Simulation summary

With DFT-r2SCAN, we obtain for an O atom (bonded to 3 In and 1 Ga; 3.70 Å from the defect) at interstitial H (charge +1; as a hydroxyl; nearest metals Zn at 2.5 Å, In at 2.6 Å, Ga at 2.9 Å, Zn at 2.9 Å and Zn at 3.1 Å) in non-crystalline InGaZnO4 formed by cooling at 3 kelvin per picosecond (remark: not checked against measurements; a learned potential made the glass; includes a lasting rearrangement of the glass; without the cell's charged background, about 0.2 eV higher per unit of positive charge; with the core hole its sign may differ) an O 1s binding energy shift in the initial-state approximation, relative to the O mean in the pristine film of 0.21 eV and an O 1s binding energy shift in the initial-state approximation, relative to the same atom without the defect of -0.04 eV.